Calculated properties

Task: estimate the PET-OMat-S (machine-learned potential) result for Pt3Pd4 in R3.
Answer: elastic constant C44 37.41 GPa, Poisson's ratio (Hill average) 0.402, longitudinal speed of sound in a polycrystal 4.040 km/s, transverse speed of sound in a polycrystal 1.636 km/s and elastic Debye temperature 221.9 K

Q: What does PET-OMat-S (machine-learned potential) give for WZn7 in I4/mmm?
A: The elastic constant C44 is 67.26 GPa, the Poisson's ratio (Hill average) is 0.284, the longitudinal speed of sound in a polycrystal is 4.572 km/s, the transverse speed of sound in a polycrystal is 2.509 km/s and the elastic Debye temperature is 340.2 K.

Q: What does PET-OMAD-S (machine-learned potential) give for calcium indium lead chloride (CaIn2PbCl6) in #146?
A: The elastic constant C44 is 8.70 GPa, the Poisson's ratio (Hill average) is 0.375, the longitudinal speed of sound in a polycrystal is 2.750 km/s, the transverse speed of sound in a polycrystal is 1.228 km/s and the elastic Debye temperature is 131.3 K.

Q: What does PET-OMat-S (machine-learned potential) give for yttrium palladium phosphide (YPd2P2) in #129?
A: The elastic constant C44 is 26.92 GPa, the Poisson's ratio (Hill average) is 0.405, the longitudinal speed of sound in a polycrystal is 4.807 km/s, the transverse speed of sound in a polycrystal is 1.924 km/s and the elastic Debye temperature is 251.5 K.

Q: What does PET-OMat-S (machine-learned potential) give for Cs2CrClBr5 in I4mm?
A: The elastic constant C44 is 4.91 GPa, the Poisson's ratio (Hill average) is 0.331, the longitudinal speed of sound in a polycrystal is 1.759 km/s, the transverse speed of sound in a polycrystal is 0.883 km/s and the elastic Debye temperature is 89.39 K.

Q: What does PBEsol give for yttrium scandium aluminum nitride (Y3Sc3Al2N8) in #160?
A: The elastic constant C44 is 127.5 GPa, the Poisson's ratio (Hill average) is 0.242, the longitudinal speed of sound in a polycrystal is 8.448 km/s, the transverse speed of sound in a polycrystal is 4.926 km/s and the elastic Debye temperature is 718.4 K.

Task: estimate the PET-OMAD-S (machine-learned potential) result for NaAlSiS4 in #82.
Answer: elastic constant C44 11.71 GPa, Poisson's ratio (Hill average) 0.336, longitudinal speed of sound in a polycrystal 4.459 km/s, transverse speed of sound in a polycrystal 2.217 km/s and elastic Debye temperature 259.4 K

Task: estimate the PBEsol result for lanthanum platinum silicide (La2Pt5Si2) in #123 (on the lattice of Y2Pt5Si2).
Answer: elastic constant C44 95.55 GPa, Poisson's ratio (Hill average) 0.378, longitudinal speed of sound in a polycrystal 4.509 km/s, transverse speed of sound in a polycrystal 1.995 km/s and elastic Debye temperature 261.8 K